First-principles data

LaScCu2O4 [P-3m1] | SevenNet-l3i5 (machine-learned potential) | K0: 105 GPa
Ba2RuCdO6 [Fm-3m] | DFT-PBEsol | K0: 131 GPa
Gd2Cu2S5 [P42/m] | DFT-r2SCAN | K0: 78 GPa
Ga2BAs2Sb [P3m1] | DFT-PBEsol | K0: 75 GPa
Ta7Ni [I4/mmm] | MACE-MPA-0 (machine-learned potential) | K0: 208 GPa
HgZn2Cd2STe4 [P1], P1 order with 56% unlike pairs | PET-OMat-S (machine-learned potential) | K0: 40 GPa
W7Ni [I4/mmm] | MACE-MPA-0 (machine-learned potential) | K0: 294 GPa
Hf4VCN4 [I4mm] | MACE-MPA-0 (machine-learned potential) | K0: 269 GPa
HfNiGa2 [Cmcm] | SevenNet-0 (machine-learned potential) | K0: 135 GPa
Sr6ZnGa [Cmmm] | SevenNet-l3i5 (machine-learned potential) | K0: 17 GPa
Cr8Pt [I4/mmm] | SevenNet-l3i5 (machine-learned potential) | K0: 246 GPa
C15 RbBi2 | DFT-PBEsol | K0: 34 GPa
HgMn6S7 [I-4m2] | MACE-MPA-0 (machine-learned potential) | K0: 35 GPa
BaSnV2O8 [P-3m1] | WC | K0: 80 GPa
Sr5Bi2OSe [P4/mmm] | MACE-MPA-0 (machine-learned potential) | K0: 38 GPa
RaAs2O6 [P-31m] | DFT-PBEsol | K0: 113 GPa
Co8Pt [I4/mmm] | EAM (force field) | K0: 180 GPa
ZnYGaSe2Te2 [C2] | PET-OMat-S (machine-learned potential) | K0: 30 GPa
Ru4PdGa5 [P4/mmm] | PET-MAD-S 1.6 (machine-learned potential) | K0: 177 GPa
Hf2OsAl3 [P63/mmc] | DFT-r2SCAN | K0: 166 GPa
MgY [Pm-3m], on the lattice of MgLa | DFT-r2SCAN | K0: 27 GPa; vs measured: unstrained MgY (Pm-3m): bulk modulus 42 GPa (Voigt average from measured stiffnesses)
Mg4PdHg2 [R-3m] | HISS | K0: 56 GPa
MgPbSe2 [P4/mmm] | SevenNet-0 (machine-learned potential) | K0: 59 GPa
RuSb4 [C2221] | DFT-PBEsol | K0: 91 GPa